Calculated properties

bare (100)-oriented germanium surface with asymmetric dimers in a primitive (2×2) pattern, B atom (in B2H6; bonded to 3 H, and to Ge of the surface) of reacted B2H6 (rearranged), surface concentration Γ = 0.78 nm⁻² / HSE06 ΔSCF on r2SCAN+rVV10 geometries (remark: its lab check passed, but had no case like this; other products may be lower) / core-level B 1s binding energy (from the vacuum level of the adsorbate-free surface, calibrated to one measured line): 192.95 eV
Si(100)-(2×1) with every dimer capped by one NH2 and one H, the NH2 groups aligned on one side of the row, B atom (bonded to 3 Cl, and to N of the surface) of intact adsorbed BCl3, surface concentration Γ = 0.85 nm⁻² / HSE06 ΔSCF on r2SCAN+rVV10 geometries (remark: its lab check passed, but had no case like this) / core-level B 1s binding energy (from the vacuum level of the adsorbate-free surface, calibrated to one measured line): 196.81 eV
bare amorphous InGaZnO4, B atom (in a molecule with no bond to the surface; bonded to 4 H and B; one of 2 alike) of intact adsorbed B2H6, coverage 0.86 per nm² / PBEsol ΔSCF on r2SCAN+rVV10 geometries (remark: its lab check passed, but had no case like this; one small patch, and a learned potential made the glass; at best metastable, as a reacted form is lower) / core-level B 1s binding energy (from the vacuum level of the adsorbate-free surface, calibrated to one measured line): 196.43 eV
clean (0001) surface of ruthenium, B atom (in BCl2; bonded to 2 Cl, and to 3 Ru of the surface) of the adsorbed product of the step BCl3 → BCl2* + Cl*, surface concentration Γ = 0.99 nm⁻² / RPBE ΔSCF on r2SCAN+rVV10 geometries (remark: its lab check passed, but had no case like this; the product may have lower forms) / core-level B 1s binding energy (from the Fermi level, calibrated to one measured line): 190.41 eV
clean (111) surface of iridium, B atom (in BCl2; bonded to 2 Cl, and to 2 Ir of the surface) of the adsorbed product of the step BCl3 → BCl2* + Cl*, surface concentration Γ = 0.98 nm⁻² / r2SCAN ΔSCF on r2SCAN+rVV10 geometries (remark: its lab check passed, but had no case like this; the product may have lower forms) / core-level B 1s binding energy (from the Fermi level, calibrated to one measured line): 189.89 eV
α-cristobalite SiO2 (101) with silanol number α_OH = 4.9 nm⁻² (single silanols), B atom (in BClH2N; bonded to N and Cl, and to O of the surface) of the adsorbed product of the step O-BCl2* + NH3 → O-BCl(NH2)* + HCl (earlier: BCl3 binds at O-H and loses Cl as HCl), surface concentration Γ = 0.61 nm⁻² / PBEsol ΔSCF on r2SCAN+rVV10 geometries (remark: its lab check passed, but had no case like this; the product may have lower forms) / core-level B 1s binding energy (from the vacuum level of the adsorbate-free surface, calibrated to one measured line): 198.44 eV
bare C54-phase TiSi2(001), B atom (in B2H6; bonded to 4 H, and to Ti of the surface) of reacted B2H6 (rearranged), surface concentration Γ = 0.64 nm⁻² / PBEsol ΔSCF on r2SCAN+rVV10 geometries (remark: its lab check passed, but had no case like this; the thin slab distorts; the surface is metastable, as it has a lower form; other products may be lower) / core-level B 1s binding energy (from the Fermi level, calibrated to one measured line): 189.23 eV
amorphous Al2O3 surface with OH at an areal density of 7.2 nm⁻², B atom (bonded to 3 Cl, and to O of the surface) of intact adsorbed BCl3, surface concentration Γ = 0.90 nm⁻² / HSE06 ΔSCF on r2SCAN+rVV10 geometries (remark: its lab check passed, but had no case like this; one small patch, and a learned potential made the glass; the surface is metastable, as it has a lower form; a bond of the surface opens) / core-level B 1s binding energy (from the vacuum level of the adsorbate-free surface, calibrated to one measured line): 198.00 eV
Mo(110) slab with a p(2×1) array of O adatoms in threefold-coordinated hollows (½ monolayer), B atom (in BH3; bonded to 3 H, and to O and Mo of the surface) of reacted B2H6 (split into B2H5 (on Mo and O) and H (on Mo)), surface concentration Γ = 0.89 nm⁻² / PBEsol ΔSCF on r2SCAN+rVV10 geometries (remark: its lab check passed, but had no case like this; other products may be lower) / core-level B 1s binding energy (from the Fermi level, calibrated to one measured line): 190.05 eV
TiN(111)/orthorhombic Hf0.5Zr0.5O2/TiN(111) stack with 5.6 additional O atoms per nm², added B atom (bonded to 1 O at 1.49 Å, 3 Ti at 2.18 to 2.31 Å and 1 Hf at 2.36 Å; 1.6 Å into the orthorhombic Hf0.5Zr0.5O2 from the electrode's outer plane that the polarization points towards) at interstitial B (1.6 Å into the orthorhombic Hf0.5Zr0.5O2 from the electrode's outer plane that the polarization points towards) in a stack / r2SCAN ΔSCF (remark: atoms' shifts narrowly missed their lab check; one small model of the interface; the oxide has a head-to-head domain wall; includes a wider rearrangement of the stack; atoms move off their sites; the oxide's binding energies are probably too high) / core-level B 1s binding energy (from the Fermi level, calibrated to one measured line): 188.12 eV
bare CoSi2(111), ending in a Si-Co-Si trilayer, B atom (in BF2; bonded to 2 F, and to Co of the surface) of reacted BF3 (split into BF2 (on Co) and F (on Si)), coverage 0.91 per nm² / RPBE ΔSCF on r2SCAN+rVV10 geometries (remark: its lab check passed, but had no case like this; other products may be lower) / core-level B 1s binding energy (from the Fermi level, calibrated to one measured line): 191.58 eV
TiN(111) slab capped by a complete O plane in place of the next N plane, with one O–H bond per three capping O atoms, B atom (bonded to 3 F, and to O of the surface) of intact adsorbed BF3, surface concentration Γ = 1.08 nm⁻² / r2SCAN ΔSCF on r2SCAN+rVV10 geometries (remark: its lab check passed, but had no case like this; an idealized termination) / core-level B 1s binding energy (from the Fermi level, calibrated to one measured line): 194.17 eV